Computed values

According to r2SCAN+D3(BJ), a 2D sheet of InAlS$_{2}$Se [Cmc2$_{1}$] (1 layer) has a cleavage energy of 0.28 J/m2.